Computed values

- FHgO$_2$Sb (space group P2$_1$/m, #11): rVV10 ⟨d⟩ from the Hg site to its 4 NNs 2.313 angstrom